Simulation summary

A fluorine vacancy (VF) in MgBaAsF (space group P4/nmm, tetragonal) (growth conditions giving the lowest defect formation energy) was studied in r2SCAN with HSE06 band edges (remark: further charges may be stable), where its formation energy with the Fermi level at midgap equals -0.17 eV.
Ti on Ca's site in Ca3Ti2O7 (space group Cmc21) (site 8b at 0.19 0.24 0.08, in the growth that favours it most) was studied in r2SCAN with HSE06 band edges (remark: further charges may be stable), where its formation energy with the Fermi level at midgap equals -2.91 eV.
A sulfur vacancy (VS) in yttrium sulfide (space group Pnma, orthorhombic) (Wyckoff 4c, x = 0.27, y = 0.25, z = 0.19, in the chemical potential limit that most favors the defect) was studied in r2SCAN with HSE06 band edges (remark: further charges may be stable), where its formation energy with the Fermi level at midgap equals -1.09 eV.
Within r2SCAN with HSE06 band edges, a cadmium vacancy (VCd) in CdSiAsP (space group Cc, monoclinic) (growth conditions giving the lowest defect formation energy) is found to have a formation energy with the Fermi level at midgap of 1.34 eV.
Ba vacancy in Ba4Sn3O10 (space group I4/mmm) (site 4e at 0 0 0.3, in the growth that favours it most) was studied in r2SCAN with HSE06 band edges (remark: further charges may be stable), where its formation energy with the Fermi level at midgap equals 3.01 eV.
Cobalt incorporated on the germanium sublattice (CoGe) in barium digermanate (space group Cmce, orthorhombic) (8f site at (0, 0.17, 0.82), most favorable growth conditions for the defect) was studied in r2SCAN with HSE06 band edges, where its formation energy with the Fermi level at midgap equals 0.87 eV.
Lithium incorporated on the calcium sublattice (LiCa) in calcium magnesium arsenide (Ca$_{2}$MgAs$_{2}$) (space group Cmc2$_{1}$, orthorhombic) (Wyck. 4a, frac. coords. 0 0.03 0, most defect-favoring growth limit) was studied in r2SCAN+rVV10 with HSE06 band edges, where its formation energy with the Fermi level at midgap equals 0.77 eV.
Si on Ga's site in Ag2GaBS4 (space group I-4) (in the growth that favours it most) was studied in r2SCAN with HSE06 band edges, where its formation energy with the Fermi level at midgap equals 1.09 eV.
Br on Se's site in Cs3B6H12Se4Br (space group P63mc) (site 2b at 1/3 2/3 0.28, in equilibrium with the phases into which the crystal would decompose) was studied in r2SCAN with HSE06 band edges, where its formation energy with the Fermi level at midgap equals 1.88 eV.
Within r2SCAN with HSE06 band edges, strontium incorporated on the silver sublattice (SrAg) in Ag$_{3}$LaP$_{2}$S$_{8}$ (space group C2/c, monoclinic) (8f site at (0.15, 0.11, 0.77), most favorable growth conditions for the defect) is found to have a formation energy with the Fermi level at midgap of 1.30 eV.
Al on Si's site in La2SiO4Se (space group Pbcm) (in the growth that favours it most) was studied in r2SCAN with HSE06 band edges, where its formation energy with the Fermi level at midgap equals -1.05 eV.
Within r2SCAN with HSE06 band edges, Te on Sb's site in MgTa2Ir3Sb3 (space group Cc) (site 4a at 0.27 0.42 0.75, in the growth that favours it most) is found to have a formation energy with the Fermi level at midgap of 1.20 eV.